Relaxed structures from a DFT study of Ca on Ga's site next to Zn on Ga's site in GaN (P63mc)

They can include metastable forms and reference structures, such as a clean host or a free molecule. Learned potentials proposed many of the starting structures, and made any amorphous part.

A periodic cell (CaGa148N150Zn, charge -1, net moment 1 μB), relaxed in HSE06:
300
Lattice="15.9242 0 0 -7.9621 13.7908 0 0 0 15.534" pbc="T T T"
Ga 6.399 1.844 0.002
Ga 9.54 1.842 0.002
Ga 3.303 1.864 0.031
Ga -3.195 7.365 0.002
Ga 3.194 7.371 0.003
Ga 6.371 7.354 0
Ga -4.768 10.085 0.002
Ga 4.768 10.097 0.003
Ga -6.332 12.756 0.031
N -0.001 7.356 1.95
N 3.183 12.871 1.95
N 3.2 1.843 1.971
N 6.375 1.84 1.957
N 9.551 1.841 1.957
N 12.735 1.837 1.951
N -1.594 4.601 1.951
N 1.596 4.604 1.953
N 4.779 4.599 1.954
N 7.962 4.598 1.953
N 11.146 4.597 1.951
N -3.189 7.356 1.957
N 3.188 7.358 1.958
N 6.371 7.354 1.954
N 9.553 7.354 1.953
N -4.776 10.107 1.957
N -1.593 10.112 1.953
N 1.592 10.113 1.953
N 4.776 10.108 1.958
N 7.961 10.11 1.954
N -6.366 12.856 1.971
N -3.184 12.87 1.955
N 0 12.872 1.953
N 6.365 12.864 1.953
N 0.013 1.831 2.1
Ga 1.594 0.918 2.62
Ga 4.787 0.917 2.6
Ga 7.965 0.919 2.592
Ga 11.149 0.92 2.586
Ga 14.34 0.923 2.598
Ga 0.001 3.668 2.598
Ga 3.181 3.686 2.594
Ga 6.37 3.679 2.589
Ga 9.556 3.679 2.587
Ga 12.744 3.674 2.58
Ga -1.592 6.432 2.586
Ga 1.592 6.437 2.588
Ga 4.777 6.437 2.589
Ga 7.962 6.435 2.589
Ga 11.146 6.433 2.587
Ga -3.183 9.191 2.592
Ga 0 9.192 2.586
Ga 3.183 9.194 2.592
Ga 6.368 9.192 2.589
Ga 9.553 9.192 2.589
Ga -4.77 11.944 2.6
Ga -1.59 11.95 2.588
Ga 1.594 11.952 2.586
Ga 4.776 11.951 2.588
Ga 7.952 11.951 2.594
N 4.784 0.918 4.549
N 7.962 0.918 4.544
N 11.143 0.918 4.541
N 3.185 3.678 4.548
N 6.371 3.678 4.542
N 9.553 3.678 4.541
N 12.739 3.677 4.54
N -1.594 6.439 4.541
N 1.594 6.44 4.542
N 4.778 6.436 4.542
N 7.962 6.435 4.542
N 11.145 6.436 4.541
N -3.184 9.194 4.544
N 0 9.195 4.54
N 3.183 9.194 4.544
N 6.369 9.192 4.542
N 9.554 9.192 4.542
N -4.773 11.947 4.549
N 4.774 11.948 4.542
N -1.591 11.951 4.541
N 1.591 11.951 4.54
N 7.961 11.951 4.548
N 1.612 0.908 4.572
N 14.318 0.91 4.562
N 0.001 3.693 4.562
Ga 0 1.838 5.159
Ga 3.19 1.838 5.191
Ga 6.373 1.84 5.18
Ga 9.555 1.839 5.176
Ga 12.737 1.837 5.18
Ga -1.593 4.599 5.18
Ga 1.591 4.6 5.184
Ga 4.778 4.598 5.177
Ga 7.962 4.597 5.178
Ga 11.148 4.596 5.173
Ga -3.185 7.354 5.176
Ga -0.001 7.355 5.175
Ga 3.185 7.355 5.177
Ga 6.369 7.355 5.179
Ga 9.554 7.354 5.178
Ga -4.777 10.109 5.18
Ga -1.592 10.113 5.178
Ga 1.591 10.113 5.177
Ga 4.776 10.112 5.177
Ga 7.961 10.112 5.178
Ga -6.367 12.867 5.191
Ga -3.182 12.869 5.181
Ga 0.001 12.87 5.178
Ga 3.184 12.871 5.175
Ga 6.365 12.87 5.184
N 0 1.838 7.123
N 3.187 1.839 7.139
N 6.372 1.84 7.13
N 9.552 1.84 7.127
N 12.735 1.839 7.132
N -1.595 4.599 7.132
N 1.593 4.6 7.134
N 4.781 4.599 7.127
N 7.961 4.598 7.13
N 11.143 4.599 7.125
N -3.187 7.356 7.127
N -0.001 7.358 7.126
N 3.186 7.356 7.129
N 6.37 7.355 7.13
N 9.553 7.355 7.13
N -4.778 10.11 7.13
N -1.592 10.113 7.13
N 1.591 10.113 7.129
N 4.777 10.111 7.129
N 7.961 10.109 7.127
N -6.369 12.869 7.139
N -3.182 12.869 7.129
N 0 12.871 7.13
N 3.182 12.87 7.126
N 6.367 12.869 7.134
Ga 1.587 0.922 7.778
Ga 4.779 0.918 7.767
Ga 7.962 0.919 7.766
Ga 11.145 0.918 7.762
Ga 14.335 0.922 7.766
Ga -0.001 3.672 7.766
Ga 3.187 3.68 7.764
Ga 6.369 3.678 7.768
Ga 9.554 3.678 7.765
Ga 12.736 3.679 7.761
Ga -1.593 6.437 7.762
Ga 1.591 6.438 7.765
Ga 4.777 6.436 7.767
Ga 7.961 6.436 7.767
Ga 11.146 6.435 7.765
Ga -3.185 9.193 7.766
Ga -0.001 9.193 7.767
Ga 3.184 9.194 7.765
Ga 6.369 9.194 7.767
Ga 9.553 9.194 7.768
Ga 7.96 11.948 7.765
Ga -4.775 11.95 7.767
Ga -1.592 11.952 7.769
Ga 1.592 11.952 7.767
Ga 4.775 11.951 7.765
N 1.587 0.922 9.732
N 4.785 0.914 9.711
N 7.962 0.918 9.716
N 11.139 0.916 9.71
N 14.329 0.92 9.718
N -0.002 3.68 9.718
N 3.189 3.685 9.705
N 6.369 3.678 9.719
N 9.552 3.678 9.717
N 12.731 3.682 9.706
N -1.594 6.444 9.71
N 1.591 6.443 9.712
N 4.777 6.437 9.717
N 7.961 6.436 9.719
N 11.144 6.437 9.717
N -3.184 9.194 9.716
N -0.001 9.195 9.718
N 3.183 9.195 9.716
N 6.368 9.193 9.717
N 9.553 9.193 9.719
N -4.769 11.947 9.711
N 4.77 11.949 9.712
N 7.957 11.944 9.705
N -1.591 11.951 9.719
N 1.591 11.951 9.718
Ga 12.731 1.842 10.341
Ga -1.6 4.602 10.341
Ga 1.597 4.6 10.343
Ga 6.369 12.866 10.343
Ga -0.009 1.844 10.398
Ga 3.194 1.845 10.356
Ga 6.37 1.838 10.356
Ga 9.553 1.839 10.353
Ga 4.775 4.598 10.36
Ga 7.96 4.597 10.356
Ga 11.145 4.598 10.355
Ga -3.186 7.356 10.353
Ga -0.001 7.355 10.355
Ga 3.184 7.356 10.354
Ga 6.368 7.356 10.356
Ga 9.553 7.356 10.356
Ga -4.777 10.113 10.356
Ga -1.593 10.113 10.355
Ga 1.592 10.113 10.354
Ga 4.776 10.113 10.354
Ga 7.96 10.115 10.36
Ga -6.371 12.86 10.356
Ga -3.186 12.872 10.356
Ga 0 12.872 10.355
Ga 3.184 12.872 10.355
N 6.389 1.841 12.305
N 9.547 1.842 12.303
N -0.072 1.88 12.346
N 3.266 1.884 12.273
N 12.697 1.851 12.279
N -1.624 4.627 12.279
N 1.61 4.614 12.283
N 4.786 4.613 12.311
N 7.961 4.599 12.308
N 11.138 4.602 12.306
N -3.191 7.359 12.303
N -0.001 7.357 12.307
N 3.187 7.361 12.303
N 6.369 7.355 12.307
N 9.552 7.354 12.308
N -4.77 10.094 12.305
N -1.591 10.112 12.308
N 1.591 10.113 12.307
N 4.773 10.107 12.303
N 7.952 10.097 12.311
N -6.368 12.778 12.272
N 6.363 12.847 12.283
N -3.182 12.869 12.309
N 0.001 12.87 12.308
N 3.182 12.871 12.307
Zn 1.615 0.906 12.838
Ga 4.782 0.928 12.929
Ga 7.965 0.919 12.942
Ga 11.136 0.922 12.945
Ga 14.275 0.902 12.917
Ga -0.013 3.735 12.917
Ga 3.186 3.673 12.932
Ga 6.368 3.678 12.94
Ga 9.552 3.678 12.942
Ga 12.737 3.678 12.936
Ga -1.601 6.443 12.945
Ga 1.596 6.439 12.943
Ga 4.777 6.441 12.943
Ga 7.96 6.436 12.941
Ga 11.145 6.437 12.942
Ga -3.184 9.19 12.942
Ga 0 9.194 12.944
Ga 3.184 9.194 12.943
Ga 6.365 9.191 12.943
Ga 9.553 9.195 12.94
Ga -4.783 11.943 12.929
Ga 4.776 11.947 12.943
Ga -1.593 11.952 12.942
Ga 1.592 11.951 12.944
Ga 7.967 11.953 12.932
N 1.949 0.713 14.832
N 14.115 0.795 14.814
N -0.001 3.926 14.814
N 4.836 0.909 14.892
N 7.964 0.915 14.896
N 11.093 0.916 14.896
N 3.183 3.682 14.901
N 6.37 3.681 14.899
N 9.549 3.681 14.897
N 12.736 3.679 14.893
N 4.78 6.442 14.899
N 7.96 6.436 14.896
N 11.141 6.438 14.897
N -1.617 6.483 14.895
N 1.616 6.486 14.894
N -3.18 9.193 14.896
N 0 9.2 14.896
N 3.181 9.195 14.895
N 6.366 9.188 14.899
N 9.551 9.191 14.899
N -4.739 11.906 14.892
N -1.584 11.947 14.897
N 1.587 11.948 14.896
N 4.745 11.905 14.894
N 7.957 11.951 14.901
Ca 0.077 1.794 15.369
Ga 12.702 1.822 15.521
Ga -1.597 4.637 15.521
Ga 4.778 4.607 15.532
Ga 7.962 4.601 15.532
Ga 11.149 4.596 15.528
Ga 1.59 4.651 15.524
Ga -0.002 7.359 15.525
Ga 9.551 7.353 15.532
Ga -1.59 10.111 15.531
Ga 1.592 10.113 15.531
Ga 7.954 10.107 15.532
Ga 6.322 12.846 15.524
Ga -3.172 12.863 15.531
Ga 0.003 12.87 15.531
Ga 3.18 12.87 15.525

A periodic cell (CaGa148N150Zn, charge -2), relaxed in HSE06:
300
Lattice="15.9242 0 0 -7.9621 13.7908 0 0 0 15.534" pbc="T T T"
Ga 6.389 1.839 0.007
Ga 9.539 1.84 0.006
Ga 4.77 4.592 0.001
Ga 7.961 4.599 0.002
Ga 11.151 4.594 0.001
Ga -3.194 7.367 0.006
Ga 3.196 7.367 0.005
Ga 6.372 7.353 0.002
Ga 9.551 7.354 0.002
Ga -4.768 10.095 0.007
Ga -1.593 10.112 -0.001
Ga 1.593 10.112 -0.001
Ga 4.772 10.096 0.005
Ga 7.962 10.121 0.001
Ga 0 12.871 -0.001
N 3.257 1.875 1.918
N -6.366 12.79 1.918
N -3.182 12.869 1.948
N 6.39 1.84 1.958
N 9.547 1.841 1.959
N 12.709 1.838 1.956
N -1.608 4.623 1.956
N 1.591 4.607 1.955
N 4.783 4.611 1.953
N 7.962 4.599 1.955
N 11.142 4.599 1.956
N -3.191 7.36 1.959
N 0 7.359 1.954
N 3.188 7.361 1.959
N 6.37 7.354 1.955
N 9.552 7.353 1.955
N -4.769 10.094 1.958
N -1.591 10.112 1.954
N 1.592 10.113 1.954
N 4.773 10.107 1.959
N 7.952 10.1 1.953
N 0.001 12.87 1.954
N 3.181 12.869 1.954
N 6.36 12.866 1.955
N -0.067 1.877 2.184
Zn 1.599 0.915 2.612
Ga 4.767 0.929 2.578
Ga 7.962 0.918 2.593
Ga 11.14 0.92 2.59
Ga 14.325 0.929 2.624
Ga -0.012 3.678 2.624
Ga 3.179 3.66 2.574
Ga 6.364 3.676 2.584
Ga 9.553 3.678 2.588
Ga 12.746 3.673 2.583
Ga -1.597 6.44 2.59
Ga 1.593 6.431 2.588
Ga 4.777 6.436 2.589
Ga 7.96 6.436 2.588
Ga 11.145 6.435 2.588
Ga -3.185 9.193 2.593
Ga 0 9.193 2.587
Ga 3.184 9.194 2.593
Ga 6.369 9.193 2.589
Ga 9.552 9.199 2.584
Ga -4.792 11.955 2.578
Ga -1.599 11.955 2.584
Ga 1.592 11.952 2.587
Ga 4.781 11.953 2.588
Ga 7.974 11.965 2.574
N 4.783 0.92 4.542
N 7.961 0.917 4.547
N 11.135 0.918 4.548
N 3.185 3.681 4.543
N 6.37 3.679 4.541
N 9.551 3.678 4.544
N 12.736 3.679 4.547
N -1.598 6.445 4.548
N 1.594 6.444 4.546
N 4.778 6.438 4.544
N 7.961 6.436 4.544
N 11.144 6.437 4.544
N -3.184 9.194 4.547
N -0.001 9.196 4.543
N 3.182 9.195 4.546
N 6.367 9.191 4.544
N 9.553 9.192 4.541
N -4.776 11.946 4.542
N 4.77 11.945 4.546
N 7.958 11.949 4.543
N -1.592 11.951 4.541
N 1.589 11.951 4.543
N 14.296 0.903 4.591
N -0.004 3.715 4.591
N 1.607 0.91 4.653
Ga 0.005 1.835 5.132
Ga 3.175 1.833 5.18
Ga 6.364 1.837 5.172
Ga 9.55 1.839 5.178
Ga 12.731 1.837 5.19
Ga -1.596 4.604 5.189
Ga 1.595 4.599 5.185
Ga 4.771 4.594 5.17
Ga 7.959 4.596 5.176
Ga 11.147 4.596 5.174
Ga -3.188 7.358 5.178
Ga -0.001 7.355 5.175
Ga 3.184 7.356 5.176
Ga 6.368 7.355 5.177
Ga 9.553 7.357 5.176
Ga -4.779 10.118 5.172
Ga -1.594 10.115 5.176
Ga 1.59 10.114 5.177
Ga 4.776 10.112 5.176
Ga 7.961 10.119 5.17
Ga -6.37 12.881 5.18
Ga -3.192 12.875 5.167
Ga -0.003 12.87 5.176
Ga 3.184 12.871 5.175
Ga 6.369 12.866 5.185
N -0.011 1.844 7.128
N 3.197 1.846 7.148
N 6.373 1.84 7.128
N 9.551 1.84 7.132
N 12.729 1.841 7.144
N -1.601 4.604 7.144
N 1.596 4.602 7.142
N 4.782 4.601 7.126
N 7.962 4.598 7.13
N 11.141 4.6 7.129
N -3.188 7.356 7.132
N -0.001 7.358 7.13
N 3.186 7.357 7.131
N 6.37 7.354 7.132
N 9.553 7.354 7.13
N -4.777 10.108 7.128
N -1.592 10.113 7.131
N 1.591 10.113 7.132
N 4.776 10.11 7.131
N 7.96 10.106 7.126
N -6.37 12.856 7.148
N -3.183 12.869 7.126
N 0 12.87 7.131
N 3.181 12.87 7.13
N 6.366 12.864 7.142
Ga 1.585 0.923 7.742
Ga 4.779 0.919 7.762
Ga 7.96 0.92 7.764
Ga 11.143 0.918 7.767
Ga 14.337 0.924 7.761
Ga -0.002 3.67 7.761
Ga 3.189 3.679 7.763
Ga 6.368 3.677 7.763
Ga 9.553 3.678 7.766
Ga 12.734 3.68 7.766
Ga -1.594 6.439 7.767
Ga 1.592 6.437 7.765
Ga 4.777 6.435 7.764
Ga 7.961 6.435 7.766
Ga 11.145 6.436 7.766
Ga -3.186 9.194 7.764
Ga -0.001 9.194 7.767
Ga 3.184 9.193 7.766
Ga 6.37 9.193 7.764
Ga 9.553 9.194 7.763
Ga 7.962 11.946 7.763
Ga -4.777 11.95 7.762
Ga -1.595 11.953 7.764
Ga 1.591 11.952 7.767
Ga 4.775 11.951 7.765
N 1.591 0.92 9.711
N 4.787 0.914 9.711
N 7.963 0.918 9.716
N 11.14 0.915 9.716
N 14.332 0.92 9.721
N -0.001 3.676 9.721
N 3.192 3.684 9.71
N 6.371 3.678 9.716
N 9.553 3.678 9.719
N 12.732 3.681 9.712
N -1.593 6.443 9.716
N 1.592 6.444 9.714
N 4.778 6.437 9.717
N 7.962 6.435 9.72
N 11.145 6.436 9.719
N -3.183 9.193 9.716
N 0 9.194 9.72
N 3.184 9.194 9.718
N 6.369 9.191 9.717
N 9.554 9.191 9.716
N -4.769 11.945 9.711
N -1.59 11.95 9.717
N 4.77 11.947 9.714
N 7.959 11.941 9.71
N 1.591 11.951 9.72
Ga 3.19 1.84 10.333
Ga 12.735 1.841 10.344
Ga -1.597 4.599 10.344
Ga 1.597 4.599 10.342
Ga -6.369 12.865 10.333
Ga 6.369 12.865 10.342
Ga 0.003 1.836 10.377
Ga 6.371 1.838 10.353
Ga 9.554 1.838 10.356
Ga 4.778 4.597 10.356
Ga 7.961 4.596 10.357
Ga 11.146 4.597 10.36
Ga -3.185 7.355 10.356
Ga 0 7.354 10.359
Ga 3.185 7.355 10.356
Ga 6.369 7.355 10.356
Ga 9.555 7.355 10.357
Ga -4.777 10.112 10.353
Ga -1.593 10.113 10.356
Ga 1.592 10.113 10.357
Ga 4.777 10.112 10.356
Ga 7.962 10.112 10.357
Ga -3.184 12.87 10.354
Ga -0.001 12.871 10.356
Ga 3.185 12.871 10.359
N 0.005 1.835 12.344
N 3.212 1.849 12.269
N 6.379 1.842 12.3
N 9.551 1.84 12.305
N 12.719 1.848 12.281
N -1.611 4.609 12.281
N 1.611 4.611 12.278
N 4.784 4.6 12.306
N 7.963 4.598 12.308
N 11.143 4.599 12.31
N -3.189 7.356 12.305
N 0 7.355 12.309
N 3.189 7.358 12.304
N 6.371 7.354 12.308
N 9.554 7.353 12.308
N -4.776 10.103 12.3
N -1.592 10.112 12.307
N 1.593 10.112 12.309
N 4.777 10.107 12.304
N 7.962 10.104 12.306
N -6.366 12.841 12.269
N 6.366 12.847 12.278
N -3.181 12.869 12.301
N 0.001 12.871 12.307
N 3.185 12.87 12.309
Ga 1.644 0.889 12.924
Ga 4.783 0.921 12.943
Ga 7.963 0.92 12.946
Ga 11.146 0.922 12.95
Ga 14.295 0.896 12.932
Ga 0.002 3.72 12.932
Ga 3.183 3.674 12.938
Ga 6.369 3.676 12.947
Ga 9.554 3.676 12.948
Ga 12.743 3.675 12.945
Ga -1.596 6.434 12.95
Ga 1.597 6.434 12.949
Ga 4.777 6.434 12.947
Ga 7.962 6.435 12.945
Ga 11.147 6.435 12.948
Ga -3.186 9.192 12.946
Ga 0 9.192 12.948
Ga 3.187 9.192 12.947
Ga 6.37 9.193 12.947
Ga 9.555 9.194 12.947
Ga -4.776 11.945 12.943
Ga 4.78 11.948 12.949
Ga -1.593 11.952 12.947
Ga 1.594 11.952 12.948
Ga 7.963 11.954 12.938
N 1.853 0.768 14.791
N 14.108 0.789 14.81
N 0 3.936 14.81
N 4.85 0.91 14.881
N 7.968 0.916 14.895
N 11.092 0.916 14.896
N 3.186 3.682 14.884
N 6.374 3.68 14.899
N 9.551 3.681 14.9
N 12.738 3.678 14.898
N 4.783 6.438 14.898
N 7.962 6.435 14.897
N 11.142 6.436 14.9
N -1.617 6.484 14.896
N 1.618 6.486 14.896
N -3.18 9.19 14.895
N 0.001 9.199 14.898
N 3.183 9.194 14.897
N 6.37 9.187 14.898
N 9.554 9.188 14.899
N -4.734 11.893 14.881
N -1.582 11.945 14.896
N 1.588 11.947 14.898
N 4.746 11.904 14.896
N 7.958 11.948 14.884
Ca 0.034 1.818 15.515
Ga 3.243 1.814 15.53
Ga 12.703 1.816 15.53
Ga -1.592 4.639 15.53
Ga 1.596 4.639 15.526
Ga 0 7.356 15.529
Ga -6.32 12.833 15.53
Ga 6.334 12.846 15.526
Ga -3.182 12.869 15.524
Ga 3.183 12.87 15.529

A periodic cell (CaGa148N150Zn, charge -1, net moment 1 μB), relaxed in DD-r2SCAN (18.4% exact exchange):
300
Lattice="15.8551 0 0 -7.9275 13.7309 0 0 0 15.4707" pbc="T T T"
Ga 6.372 1.836 0.002
Ga 9.499 1.835 0.003
Ga 3.292 1.858 0.032
Ga -3.182 7.333 0.003
Ga 3.18 7.339 0.004
Ga 6.344 7.322 0.001
Ga -4.746 10.041 0.002
Ga 4.747 10.053 0.004
Ga -6.305 12.697 0.032
N 6.348 1.832 1.948
N 9.509 1.833 1.949
N 12.679 1.83 1.944
N -1.587 4.581 1.944
N 1.589 4.585 1.946
N 4.758 4.579 1.946
N 7.927 4.579 1.945
N 11.097 4.578 1.943
N -3.175 7.325 1.949
N -0.001 7.325 1.942
N 3.174 7.327 1.95
N 6.343 7.322 1.946
N 9.511 7.322 1.945
N -4.755 10.063 1.948
N -1.586 10.069 1.945
N 1.585 10.069 1.945
N 4.755 10.064 1.95
N 7.926 10.066 1.946
N -3.17 12.815 1.946
N 0 12.816 1.945
N 3.169 12.815 1.942
N 6.337 12.808 1.946
N 3.186 1.835 1.963
N -6.339 12.8 1.963
N 0.013 1.823 2.091
Ga 1.587 0.914 2.61
Ga 4.767 0.913 2.59
Ga 7.931 0.915 2.582
Ga 11.101 0.916 2.576
Ga 14.278 0.919 2.586
Ga 0.001 3.653 2.586
Ga 3.167 3.67 2.585
Ga 6.342 3.664 2.579
Ga 9.514 3.663 2.577
Ga 12.689 3.659 2.571
Ga -1.586 6.405 2.576
Ga 1.585 6.409 2.578
Ga 4.757 6.409 2.579
Ga 7.927 6.408 2.579
Ga 11.098 6.406 2.577
Ga -3.169 9.151 2.582
Ga 0 9.152 2.575
Ga 3.17 9.155 2.582
Ga 6.341 9.153 2.579
Ga 9.511 9.152 2.579
Ga -4.749 11.892 2.59
Ga -1.583 11.898 2.578
Ga 1.587 11.9 2.575
Ga 4.754 11.9 2.578
Ga 7.918 11.899 2.585
N 4.763 0.914 4.531
N 7.928 0.914 4.525
N 11.095 0.915 4.523
N 14.256 0.907 4.543
N 0.001 3.677 4.543
N 3.171 3.662 4.53
N 6.343 3.662 4.523
N 9.511 3.663 4.522
N 12.684 3.662 4.522
N -1.587 6.411 4.523
N 1.587 6.412 4.524
N 4.757 6.409 4.524
N 7.927 6.408 4.524
N 11.097 6.408 4.522
N -3.17 9.154 4.525
N 0 9.155 4.521
N 3.17 9.155 4.526
N 6.341 9.152 4.524
N 9.513 9.152 4.523
N -4.752 11.895 4.531
N -1.584 11.899 4.522
N 1.584 11.899 4.521
N 4.753 11.896 4.524
N 7.927 11.899 4.53
N 1.605 0.904 4.553
Ga 0 1.83 5.138
Ga 3.176 1.83 5.17
Ga 6.346 1.832 5.159
Ga 9.513 1.831 5.155
Ga 12.682 1.83 5.159
Ga -1.586 4.579 5.159
Ga 1.583 4.581 5.163
Ga 4.757 4.578 5.157
Ga 7.928 4.577 5.157
Ga 11.1 4.576 5.153
Ga -3.172 7.322 5.155
Ga -0.001 7.324 5.154
Ga 3.171 7.324 5.157
Ga 6.342 7.323 5.158
Ga 9.513 7.322 5.157
Ga -4.756 10.065 5.159
Ga -1.585 10.069 5.157
Ga 1.584 10.07 5.156
Ga 4.756 10.069 5.157
Ga 7.927 10.068 5.157
Ga -6.34 12.811 5.17
Ga -3.168 12.814 5.16
Ga 0.001 12.815 5.157
Ga 3.17 12.815 5.154
Ga 6.338 12.815 5.163
N 0 1.83 7.094
N 3.173 1.831 7.11
N 6.344 1.833 7.101
N 9.511 1.832 7.098
N 12.681 1.831 7.103
N -1.588 4.579 7.103
N 1.586 4.58 7.105
N 4.76 4.579 7.098
N 7.927 4.578 7.101
N 11.095 4.579 7.096
N -3.173 7.324 7.098
N 0 7.326 7.097
N 3.172 7.324 7.1
N 6.342 7.323 7.101
N 9.512 7.323 7.101
N -4.757 10.066 7.101
N -1.585 10.069 7.1
N 1.584 10.07 7.1
N 4.756 10.068 7.1
N 7.927 10.065 7.098
N -6.341 12.813 7.11
N -3.168 12.814 7.1
N 0 12.815 7.1
N 3.168 12.814 7.097
N 6.339 12.813 7.105
Ga 1.58 0.918 7.747
Ga 4.759 0.914 7.736
Ga 7.928 0.916 7.735
Ga 11.097 0.914 7.731
Ga 14.274 0.918 7.736
Ga -0.001 3.656 7.736
Ga 3.173 3.664 7.733
Ga 6.341 3.662 7.737
Ga 9.513 3.662 7.734
Ga 12.681 3.663 7.73
Ga -1.586 6.41 7.731
Ga 1.584 6.41 7.734
Ga 4.756 6.408 7.736
Ga 7.927 6.408 7.736
Ga 11.098 6.408 7.734
Ga -3.171 9.153 7.735
Ga 0 9.154 7.736
Ga 3.171 9.154 7.734
Ga 6.342 9.154 7.736
Ga 9.512 9.154 7.737
Ga -4.754 11.899 7.736
Ga -1.585 11.9 7.737
Ga 1.585 11.9 7.736
Ga 4.754 11.9 7.734
Ga 7.926 11.897 7.733
N 1.58 0.918 9.692
N 4.765 0.91 9.671
N 7.928 0.914 9.676
N 11.091 0.912 9.67
N 14.267 0.916 9.679
N -0.002 3.663 9.679
N 3.176 3.67 9.665
N 6.341 3.663 9.68
N 9.511 3.663 9.677
N 12.676 3.666 9.667
N -1.587 6.416 9.67
N 1.584 6.415 9.673
N 4.757 6.409 9.678
N 7.926 6.408 9.68
N 11.096 6.409 9.677
N -3.17 9.154 9.676
N 0 9.155 9.679
N 3.169 9.155 9.676
N 6.34 9.153 9.678
N 9.512 9.154 9.68
N -4.748 11.895 9.671
N -1.583 11.899 9.68
N 1.584 11.9 9.679
N 4.749 11.897 9.673
N 7.923 11.892 9.665
Ga 3.181 1.837 10.314
Ga 6.342 1.83 10.314
Ga 9.512 1.831 10.312
Ga 12.676 1.834 10.3
Ga -1.593 4.582 10.3
Ga 1.59 4.579 10.301
Ga 4.754 4.578 10.318
Ga 7.926 4.577 10.315
Ga 11.097 4.578 10.314
Ga -3.172 7.324 10.312
Ga -0.001 7.323 10.314
Ga 3.17 7.324 10.312
Ga 6.34 7.324 10.314
Ga 9.512 7.324 10.315
Ga -4.756 10.069 10.314
Ga -1.586 10.069 10.314
Ga 1.585 10.069 10.313
Ga 4.755 10.069 10.312
Ga 7.925 10.071 10.318
Ga -6.343 12.804 10.314
Ga -3.172 12.816 10.314
Ga 0 12.816 10.314
Ga 3.171 12.817 10.314
Ga 6.342 12.81 10.301
Ga -0.009 1.836 10.358
N 12.642 1.843 12.229
N 3.253 1.875 12.222
N -1.617 4.607 12.229
N 1.603 4.594 12.232
N -6.34 12.722 12.222
N 6.336 12.791 12.232
N 6.362 1.833 12.255
N 9.506 1.834 12.253
N -0.07 1.871 12.299
N 4.765 4.593 12.261
N 7.927 4.58 12.258
N 11.09 4.582 12.256
N -3.177 7.327 12.253
N -0.001 7.325 12.257
N 3.174 7.329 12.253
N 6.341 7.323 12.257
N 9.51 7.322 12.258
N -4.749 10.05 12.255
N -1.584 10.068 12.258
N 1.585 10.07 12.257
N 4.752 10.064 12.253
N 7.918 10.054 12.261
N -3.167 12.813 12.258
N 0.001 12.814 12.258
N 3.168 12.815 12.257
Zn 1.61 0.901 12.783
Ga 4.762 0.924 12.876
Ga 7.931 0.915 12.89
Ga 11.088 0.918 12.894
Ga 14.213 0.897 12.865
Ga -0.013 3.72 12.865
Ga 3.172 3.656 12.879
Ga 6.34 3.662 12.888
Ga 9.511 3.662 12.89
Ga 12.682 3.662 12.883
Ga -1.594 6.415 12.894
Ga 1.589 6.411 12.891
Ga 4.756 6.413 12.89
Ga 7.926 6.409 12.889
Ga 11.097 6.409 12.89
Ga -3.169 9.15 12.89
Ga 0.001 9.154 12.892
Ga 3.17 9.154 12.891
Ga 6.337 9.152 12.89
Ga 9.511 9.155 12.888
Ga -4.762 11.891 12.876
Ga -1.586 11.9 12.89
Ga 1.586 11.899 12.892
Ga 4.756 11.895 12.891
Ga 7.932 11.902 12.879
N 1.948 0.706 14.768
N 14.051 0.79 14.754
N 4.815 0.905 14.831
N 7.93 0.911 14.835
N 11.045 0.913 14.835
N 3.169 3.666 14.84
N 6.342 3.665 14.838
N 9.507 3.665 14.837
N 12.68 3.664 14.832
N -0.001 3.913 14.754
N 4.759 6.414 14.838
N 7.925 6.409 14.836
N 11.092 6.411 14.837
N -1.61 6.455 14.835
N 1.61 6.459 14.833
N 6.338 9.148 14.838
N -3.166 9.154 14.835
N 0.001 9.16 14.836
N 3.168 9.156 14.835
N 9.51 9.152 14.838
N -4.718 11.854 14.831
N -1.577 11.895 14.836
N 1.58 11.896 14.836
N 4.724 11.853 14.833
N 7.922 11.899 14.84
Ca 0.082 1.783 15.299
Ga 12.647 1.815 15.459
Ga -1.591 4.617 15.459
Ga 1.584 4.631 15.462
Ga 4.757 4.587 15.469
Ga 7.927 4.581 15.469
Ga 11.1 4.576 15.466
Ga -0.002 7.327 15.462
Ga 9.509 7.321 15.469
Ga -1.583 10.067 15.468
Ga 1.585 10.069 15.468
Ga 7.919 10.063 15.469
Ga -3.157 12.807 15.468
Ga 0.003 12.814 15.468
Ga 3.167 12.815 15.462
Ga 6.294 12.789 15.462
